Simulation summary

Compound  Case  Method  Remark  S 2p3/2 chemical shift referenced to the sulfur atom bonded to 6 F in the free SF<sub>6</sub> molecule [eV]  S 2p3/2 XPS shift due to initial-state effects, relative to S with 6 bonded F neighbors in SF<sub>6</sub> vapor [eV]  Final-state contribution to the S 2p3/2 core-level shift relative to S bonded to 6 F in gas-phase SF<sub>6</sub> [eV]
beta-Si<sub>3</sub>N<sub>4</sub> (0001) (clean surface)  S atom (in F2S; bonded to 2 F, and to 2 N of the surface) of reacted SF6 (split into F2S (on N) and 4 × F (on Si)), at a coverage of 0.67/nm²  r2SCAN ΔSCF on r2SCAN+rVV10 geometries  not checked against measurements; the surface is metastable, as it has a lower form; other products may be lower  -5.17  -3.20  -1.97